Computed values

- NiAs-type BaO, started as P63/mmc: PBEsol cell volume per atom 19.9 Å^3/atom
- Mo₃ZrCN₃ (Amm2), on the lattice of ZrNb3CN3: rSCAN density of electronic states g(E) within roughly 0.2 eV on either side of the Fermi level 0.615 states/eV per atom